RPBE//rev-vdW-DF2 run on HCO adsorbed on Ru(0001) precovered with 5.9 O per nm², 1.02 nm² cell (remark: the same calculation in rev-vdW-DF2 missed its lab check on clean surfaces; an adsorbed state may be short-lived) finished: ΔE_ads relative to the clean surface (positive = weaker adsorption) = 0.11 eV